- bare Rh(111), surface Rh atom (bonded to 9 Rh, and to Cl of the adsorbate; level with the adsorbate-free surface's top heavy atom; one of 6 alike) beside reacted Si2Cl6 (split into 2 × Cl2Si (on Rh) and 2 × Cl (on Rh)), coverage 1.01 per nm²: r2SCAN on r2SCAN+rVV10 geometries (remark: other products may be lower) ground-state Bader charge of Rh 0.09 e, final-state partial charge on Rh from Bader analysis, including the charge of the core hole -0.04 e, max–min spread in initial-state Rh 3d5/2 chemical shifts among like atoms 0.14 eV